We ran GGA-PBEsol on TiSi2C2Sn (P3m1) (P = 8 GPa) and found that its magnetic moment per atom is 0.04 μB per atom. When Pt7FeNi8 (Fmmm) is calculated with GGA-PBE, the magnetic moment per atom is 0.68 μB per atom.